Simulation summary

DFT-r2SCAN gives an O atom (bonded to 3 Ga; 3.20 Å from the defect) at an O vacancy holding one H (charge -1; as H on metal; the missing O was bonded to 2 Ga and 1 Zn; nearest metals Ga at 1.4 Å, Zn at 1.5 Å, Ga at 2.1 Å, Zn at 3.1 Å and Ga at 3.3 Å) in amorphous Ga-Zn oxide (Ga:Zn = 2:1) (remark: such values missed their lab check; a learned potential made the glass; metals trap two of the electrons, and in HSE06 such forms are almost never as stable as charge +1) a ¹⁷O QCC (C_Q) of 5.58 MHz and a quadrupole asymmetry parameter η of 0.30. DFT-HSE06 predicts that the H interstitial at the SiO2/Si0.5Ge0.5(001) interface (Si0.5Ge0.5 strained to Si) (d = 1.8 Å from interface 1 into a-SiO2, bonding: 1 Si (q = +1), 1 Si (q = -1)) (remark: one site in one model) has a total spin moment in charge state -1 of 0.00 μB, a shortest bond length of the H atom, to Si, charge state -1 of 1.46 Å and an IAO-based partial atomic charge on H at total charge -1 of -0.21 e. PBEsol at r2SCAN's lattice predicts that Bi on Si's site next to N on Si's site in diamond cubic Si (space group Fd-3m) (charge 0, C3v symmetry, local vibrational mode: the only one, 2-fold degenerate) has a harmonic mode frequency ω (64-site supercell, Brillouin zone sampled at one point) of 678 cm-1. transition-state theory on r2SCAN+rVV10 gives MoO2Cl2 adsorbed on a full inhibitor layer of pyridine (bound by pyridine → C5H4N* + H*; 3.8 per nm²) on clean C54-TiSi2(001) (slab cell with a surface area of 1.57 nm²) (remark: not checked against measurements; it binds more strongly between the inhibitors; the adsorbed precursor is ionized, so this holds only at about one per cell; the slab has a lower form; with estimated vibrations) an Arrhenius E_a for molecular desorption at 400 °C of 1.21 eV, a log10(ν_des / s⁻¹) for desorption of the intact molecule at 400 °C of 16.4, a log10 of the first-order rate constant for molecular desorption in s⁻¹ at 250 °C of 4.8, a log10 of the first-order rate constant for molecular desorption in s⁻¹ at 400 °C of 7.4 and a log10 of the first-order rate constant for molecular desorption in s⁻¹ at 550 °C of 9.0. ωB97M-V/SMD//B3LYP-D4 predicts that the aqueous oxidation of the Ge-H bond of GeH(GeH3)2-H (a cluster model of germanium) by H2O2 with NH3 (3 further explicit waters, etchant at 1 mol/L, its parts already together, one-step oxidation) (remark: this method missed its lab check; B3LYP-D4 and ωB97M-V disagree, so the saddle may be misplaced; probably too high, as this functional overestimates saddles with a long O-O bond; ωB97M-V's barriers for Ge and SiGe are far above those from measured etch rates) has a ΔE‡_elec(gas) contribution to ΔG‡ (25 °C) of 136.5 kJ mol⁻¹, a continuum solvation term of the activation Gibbs energy ΔG‡ at 25 °C of -35.0 kJ mol⁻¹, a ΔZPE‡ at 25 °C of -2.2 kJ mol⁻¹, a thermal enthalpy contribution to the Gibbs free energy of activation at 25 °C of 0.6 kJ mol⁻¹ and an entropic component of the activation free energy (−TΔS, 25 °C) of 54.8 kJ mol⁻¹. HSE06 on r2SCAN geometries predicts that an In atom (bonded to 5 O; 2.53 Å from the defect) at interstitial H (charge +1; as a hydroxyl; nearest metals In at 2.5 Å, In at 2.5 Å, Zn at 2.6 Å, In at 2.7 Å and In at 2.7 Å) in a-InGaZnO4 at a low density of 4.75 g/cm³ (remark: such values missed their lab check, which had only other elements; a learned potential made the glass) has a quadrupole coupling constant C_Q of ¹¹⁵In of -186 MHz. transition-state theory on r2SCAN-D4//PBE0-D3(BJ) gives the gas-phase reaction GeF4 + H2O → GeF3(OH) + HF (remark: not checked against measurements; the barrier from the reactants' complex may be much higher) a log10 of the rate per molecule in s⁻¹ at a co-reactant partial pressure of 100 Pa and 200 °C of -1.0, a log10 of the rate per molecule in s⁻¹ at a co-reactant partial pressure of 100 Pa and 300 °C of -0.3 and a log10 of the rate per molecule in s⁻¹ at a co-reactant partial pressure of 100 Pa and 400 °C of 0.3. HSE06 ΔSCF gives an O atom (bonded to 3 Hf at 1.99 to 2.25 Å; 1.5 Å into the amorphous HfO2 from the interface) in a stack of HfO2 on Ga-terminated GaAs(001) (remark: atoms' shifts narrowly missed their lab check; one small model of the interface) an O 1s chemical shift from the average binding energy in the bulk-like region of the amorphous HfO2 of -0.77 eV. DFT-r2SCAN gives an unsupported nanowire of diameter 1.2 nm with its axis along [110], made of ruthenium aluminide (space group Pm-3m) (36 atoms per unit cell, composition Al18Ru18) (remark: not checked against measurements; magnetic here, unlike the bulk, perhaps spuriously) an energy ΔE above the bulk crystalline phase (T = 0 K) of 0.768 eV/atom and an excess energy normalized by the nominal surface area at 0 K of 2.78 J/m2. r2SCAN-D4/SMD//B3LYP-D4 predicts that the cleavage of the Si–O bond by aqueous OH⁻ in the SiF3-OSi(OH)2F cluster model of SiO2 (3 added explicit waters, c(etchant) = 1 mol/L, along the associative path) (remark: this method missed its lab check) has a maximum Gibbs energy rise from the reactants or any minimum to a later transition state at 25 °C of 58.8 kJ mol⁻¹ and a log10 k (Eyring, per bond, k in s⁻¹, 25 °C, 1 M etchant) of 2.5. transition-state theory on RPBE with r2SCAN+rVV10's prefactor predicts that a lone Co atom adsorbed on Ru(0001) with both in-plane lattice constants expanded by 3% (remark: not checked against measurements) has a surface-diffusion hop rate per path, lowest-barrier direction, 25 °C of 3.4e+07 s⁻¹, a surface-diffusion hop rate per path, lowest-barrier direction, 100 °C of 3.4e+08 s⁻¹, a surface-diffusion hop rate per path, lowest-barrier direction, 250 °C of 4.7e+09 s⁻¹ and a surface-diffusion hop rate per path, lowest-barrier direction, 400 °C of 2e+10 s⁻¹. transition-state theory on optB88-vdW//r2SCAN+rVV10 predicts that the reaction [C4H9S]* + Zr(NMe2)4 → NMe2* + [C4H9S]Zr(NMe2)3 (Zr(NMe2)4 = tetrakis(dimethylamido)zirconium) at a full inhibitor layer of butanethiol (bound by BuSH → C4H9S* + ½ H2; 6.1 per nm²), less one molecule per cell, on bare Cu(111) (1.48 nm² cell, gas at 10 Pa) (remark: not checked against measurements; a higher saddle may lie on the way; a surface atom is drawn up, over an unknown barrier; an inhibitor lifts off the surface, over an unknown barrier; from a constrained structure, not a true saddle; the true top may be higher; with estimated vibrations) has a lg(k/s⁻¹) for the reaction starting from the adsorbed state, 250 °C of -11.1. PBEsol on HSE06 geometries predicts that Si-site Cr (Cr_Si) in α-quartz silicon dioxide (space group P3221) (charge -2, spin 2, about C2 symmetry, nucleus: Si with 4 O at 1.56 to 1.65 Å, 3.11 Å from the atom with the most spin, mean of 2 alike) has a site spin magnetisation (Voronoi-cell integration) of 0.008 electrons. r2SCAN on r2SCAN+rVV10 geometries gives one N2 molecule in porous organosilica glass (SiCOH) with Me/Si = 2/3 (simulation cell: Si27C18O45H54) (in the limiting constriction of one cell, whose centre lies 2.98 Å from the nearest atom of the undistorted network, shortest contact 2.96 Å for N···H) (remark: not checked against measurements; the glass is a bond-switching model; what the saddle joins is unconfirmed; a lower path may be missing; the top is approximate, as no saddle converged) an E_TS − E_gas for permeation (TS: highest point of the easiest path through the glass, gas: free-gas reference state) of -0.02 eV and a diffusion energy barrier ΔE_diff (top of the easiest pathway through the glass, with the lowest-energy site as zero) of 0.03 eV. B3LYP-D4/C-PCM gives the first transition state in the aqueous cleavage of the B-N bond of B(OH)2-NHBH2 (a cluster model of boron nitride) by H3PO4 (3 further explicit waters, etchant at 1 mol/L, associative path; at this point: B-O forms) a length of the B–N bond to the leaving group of 1.486 Å, a magnitude of the unstable-mode frequency of 186 cm-1, a B···O distance for the bond being formed of 1.866 Å and an attack angle relative to the bond to the leaving group of 102 °. DFT-r2SCAN gives a Zn atom (neighbours O at 1.95, 2.00, 2.07 and 2.14 Å; nearest metal Ga at 2.98 Å; 4.01 Å from the defect) at an O vacancy (charge +1; the missing O was bonded to 2 Ga and 1 Zn; nearest metals Ga at 1.5 Å, Ga at 2.0 Å, Zn at 2.1 Å, Ga at 3.3 Å and Ga at 3.4 Å) in gallium zinc oxide (amorphous, 1 Ga per 1 Zn) (remark: not checked against measurements; a learned potential made the glass; the isotropic part lacks core polarization; this form is never the stable one in HSE06) an isotropic ⁶⁷Zn hyperfine coupling constant of 11.4 MHz, a smallest-magnitude principal value of the ⁶⁷Zn hyperfine tensor of 10.7 MHz, a zinc-67 principal hyperfine parameter A of intermediate magnitude of 10.9 MHz and a largest-magnitude principal value of the ⁶⁷Zn hyperfine tensor of 12.7 MHz.